Simulation summary

polar orthorhombic (Pca21) Hf0.5Zr0.5O2 with Sc on 6.25% of the cation sites and compensating vacancies on 1.56% of the O sites, (111) film at +2% biaxial strain, one quasi-random Hf15Zr15Sc2O63 cell, lowest unconstrained path found for polarization reversal in 32 formula units; r²SCAN+rVV10; transition-state volume per cation 34.12 Å^3; calculated band gap (at the transition state) 4.18 eV
gas-phase reaction P(CH3)3 → P(CH3)2 + CH3; a collision-limit estimate on CCSD(T)//PBE0-D3(BJ) with Lindemann falloff (remark: not checked against measurements); log10 of the upper limit to the rate constant in s⁻¹ at 300 °C in 100 Pa of N<sub>2</sub> -8.8
OH-terminated amorphous SiO<sub>2</sub> (4.1 OH nm⁻²), reaction O-H* + Hf(NMe2)4 → O-Hf(NMe2)3* + HNMe2 (Hf(NMe2)4 = tetrakis(dimethylamido)hafnium) at a full inhibitor layer of pivalic acid (bound by tBuCOOH + OH* → C5H9O2* + H2O; 2.8 per nm²), surface cell area 1.45 nm²; r²SCAN+rVV10 (remark: not checked against measurements; one patch of a glass that a learned potential made; the slab has a lower form); reaction energy with the products still adsorbed, referenced to the separated reactants -0.71 eV; ΔE<sub>rxn</sub> (separated reactants → separated products) -1.31 eV
reaction Ru(chd)* + O* → Ru(cyclo[CH2CHCHCHCHCH])* + OH* on Ru(10-11), chd: 1,3-cyclohexadiene; optB88-vdW//rev-vdW-DF2 (remark: the same calculation in rev-vdW-DF2 missed its lab check); activation barrier with respect to the separately adsorbed reactants 1.25 eV
a proton bound to N at the 180° domain wall on (21-30) in wurtzite GaN, an IDB* with a kink every 2½ cells, whose step moves those kinks, charge +1, one defect per 87 Å² of wall; PBEsol on r²SCAN+rVV10 geometries (remark: not checked against measurements; uncorrected for its images' field, which can attract the wall); energy barrier for the domain wall to step through the defect in the easier direction 0.758 eV; energy barrier for the domain wall to step through the defect in the harder direction 0.762 eV; overall activation energy for the domain wall to cross the defect, easier direction 1.674 eV; overall migration barrier of the domain wall past the defect in the harder direction 1.730 eV
germanium (space group Fd-3m) with a substitutional aluminum concentration of 1.4×10²¹ atoms/cm³ (3.12 at.%), periodic dopants in the neutral charge state, undoped r2SCAN lattice vectors, spin-orbit effects omitted, bottom of the conduction band taken at L; HSE06 on r²SCAN geometries (remark: this method missed its lab check; the band edge that is followed isn't the host's outermost in this method); calculated E<sub>g</sub>(doped) − E<sub>g</sub>(undoped), taken between host-like band edges -0.018 eV
N–W pair (neutral atoms, isolated), ΔE = E<sub>pair</sub> − ΣE_atom, lowest electronic state identified; scalar-relativistic ωB97M-V (remark: not checked against measurements); pair interaction energy at an interatomic distance of 0.5 Å 771.4 eV; pair interaction energy at an interatomic distance of 0.6 Å 424.4 eV; pair interaction energy at an interatomic distance of 0.7 Å 238.5 eV
asymmetric 50.1° grain boundary (2 -3 0)/(-2 8 -7) (Σ39) in L12 Ni3Si; DFT (r2SCAN); V<sub>exc</sub> per unit area 0.23 Å; minimum Si-Si distance 2.85 Å; smallest distance between an silicon atom and any nickel atom 2.15 Å; minimum Ni-Ni distance 2.28 Å
β-Si3N4(0001) with 6.0 NH2 and 6.0 NH per nm², Cl atom (in Cl2Si; bonded to Si; accepting 2 H bonds from N; one of 2 alike) of the adsorbed product of the step N-H* + N-SiCl3* → (N)2SiCl2* + HCl (earlier: SiCl4 binds at N-H and loses Cl as HCl), coverage 0.67 per nm²; r²SCAN+rVV10 (remark: the product may have lower forms); chlorine–silicon bond length 2.08 Å; shortest H···acceptor distance among hydrogen bonds accepted from N 2.48 Å; perpendicular height above the outermost heavy atom of the adsorbate-free substrate 0.9 Å
amorphous In-Zn oxide (In:Zn = 1:5), Zn atom (bonded to 4 O; 3.91 Å from the defect) at interstitial H (charge -1; as H on metal; nearest metals Zn at 1.6 Å, Zn at 1.7 Å, Zn at 2.7 Å, Zn at 2.8 Å and In at 2.8 Å); HSE06 on r²SCAN geometries (remark: such values missed their lab check; a learned potential made the glass; usually not the lowest form at this charge); ⁶⁷Zn NMR quadrupolar coupling parameter C_Q 22.5 MHz
decomposition of adsorbed MoO<sub>2</sub>Br<sub>2</sub> to adsorbed MoO<sub>2</sub>Br and adsorbed Br on the silicon-terminated (10-11) face of hexagonal MoSi<sub>2</sub>; harmonic transition-state theory on RPBE//rev-vdW-DF2 (remark: the surface itself rearranges); log10 k<sub>b</sub> (s⁻¹ per site, unit coverages) at 300 °C 8.3
amorphous GaZnO_x (Ga/Zn = 1/1), O atom (neighbours Ga at 1.90 Å (which has 4 O), Ga at 1.93 Å (4 O), Zn at 1.99 Å (3 O), Zn at 2.20 Å (4 O); 2.45 Å from the defect) at an O vacancy holding two H (charge +1; as two H on metals; the missing O was bonded to 2 Ga and 1 Zn; nearest metals Ga at 2.0 Å, Zn at 2.0 Å, Ga at 2.4 Å, Zn at 3.1 Å and Ga at 3.2 Å); HSE06 on r²SCAN geometries (remark: a learned potential made the glass; the structure isn't a minimum in HSE06; this form is never the stable one in HSE06); l = 0 component of the spin population in the atom's PAW augmentation sphere 0.005 electrons; p spin population ρ<sub>p</sub> inside the atom's PAW sphere 0.042 electrons
bare, unpassivated (0001) surface of the α polymorph of Al<sub>2</sub>O<sub>3</sub>, surface Al atom (bonded to 5 O; 1.5 Å below the adsorbate-free surface's top heavy atom) beside reacted SiMe2(NMe2)2 (split into C4H12NSi (on Al and O) and C2H6N (on Al)), surface coverage 0.73 nm⁻²; r²SCAN on r²SCAN+rVV10 geometries (remark: other products may be lower); ground-state QTAIM charge of Al 2.50 e; q<sub>Bader</sub>(Al) with the core hole (hole charge included) 2.95 e
3-atom cobalt cluster supported on monolayer HfS<sub>2</sub> in the 1T phase, not reacted with the substrate; r²SCAN+rVV10 (remark: this method missed its lab check; rests on an intact structure that is metastable against reacting with the surface); energy of the heaped or upright form less the flat-lying form 1.12 eV
amorphous In-Ga-Zn oxide (In:Ga:Zn = 1:2:1), O atom (bonded to 1 In and 2 Ga; to 1 In and 3 Ga without the defect; 3.98 Å from the defect) at an O vacancy holding one H (charge +1; as H on metal; the missing O was bonded to 1 In and 2 Ga; nearest metals Ga at 1.8 Å, In at 1.9 Å, Ga at 2.2 Å, Ga at 3.6 Å and Ga at 3.7 Å); DFT (r2SCAN) (remark: not checked against measurements; a learned potential made the glass; includes a lasting rearrangement of the glass; without the cell's charged background, about 0.2 eV higher per unit of positive charge; with the core hole its sign may differ); ΔE<sub>B</sub>(O 1s, initial state) with respect to the pristine-film O average 0.09 eV; O 1s binding energy shift without final-state effects, relative to the same atom in the absence of the defect 0.16 eV
CH<sub>3</sub>CHCHC/Ir(211); rev-vdW-DF2; nearest-neighbour C_ads–Ir_surf distance 2.03 Å; longest intra-adsorbate C-C bond length 1.51 Å; carbon–hydrogen bond length in the adsorbate 1.10 Å